First-principles data

HSE06 predicts that GeO (germanium monoxide) (P6₃mc, no. 186) has a calculated minimum direct band gap of 2.889 eV.
HSE03 predicts that NiSe₅SF₂ (P1, no. 1) has a calculated minimum direct band gap of 2.024 eV.